DFT results

Task: estimate the TASK result for AgAlGeS<sub>4</sub> in P1 (remark: doubtful).
Answer: m<sub>h</sub>* (harmonic average over directions) 1.571 mₑ